- ZrTiC2 [Pmmn, no. 59]: SG4 formation enthalpy -0.8 eV per atom
- RhCuGa2 [I-4m2, no. 119]: SCAN (remark: doubtful: it includes the strain energy of another functional's geometry) formation enthalpy -0.4 eV per atom